DFT results

With HSE06-D3(BJ)//r²SCAN+rVV10, we obtain for the etch step (*O)HfF3 + HF(g) + H2O(g) → *OH + HfF4(g) + H2O(g) (HF breaking the last Hf-O back bond, with H2O as the proton's relay; once the site has reacted with 2 HF; Hf in place of the reacting Si atom; the site also has a dative bond to *OH) on (101)-oriented α-cristobalite SiO<sub>2</sub> with 4.9 single surface silanol groups per square nanometer (1.63 nm² cell) (remark: not checked against measurements; a lower adsorbed state, with the proton already passed, may exist; the reference surface relaxed to a lower form) an E(slab with both reactants co-adsorbed) − E(slab) − ΣE(isolated molecules) of -1.30 eV.

Calculations on the etch step (*Si)SiI3 + HF(g) + H2O(g) → *SiH + H2O(g) + SiI3F(g) (HF breaking the last Si-Si back bond, with H2O as the proton's relay) on (111)-oriented silicon in which every top surface atom carries one H atom (1.15 nm² cell) with rev-vdW-DF2//r²SCAN+rVV10 (remark: not checked against measurements) yield an E(slab with both reactants co-adsorbed) − E(slab) − ΣE(isolated molecules) of -0.78 eV, an overall reaction energy (isolated reactants to isolated products) of -0.65 eV, a final-state energy relative to the separated reactants (products still adsorbed) of -1.21 eV and an energy change on desorption of both gaseous product molecules of 0.56 eV.